First-principles data

crystal & space group & system & method & remark & total magnetic moment per cell [Bohr magnetons] & max. atomic spin moment m$_{s}$ [Bohr magnetons] \\
\hline
AlCoIrTa & #160 & neutral point defect V$_{Ir}$, 32-atom cell & rev-vdW-DF2 & doubtful & 0.333 & 1.169 \\
wurtzite indium phosphide & #186 & point defect Ir$_{In}$, 1 in 18 & mTASK & doubtful & 0.500 & 0.234 \\
delafossite silver indium oxide & #166 & point defect Zn$_{In}$, 1 in 7 & DFT-PBEsol & doubtful: the moment doesn't fit the electron count, so bands are partly filled on this k-mesh & 0.791 & 0.058 \\
HPN$_{2}$ & #19 & neutral point defect V$_{N}$ (3-fold site), 32-atom cell & DFT (r2SCAN) & - & 1 & 0.151 \\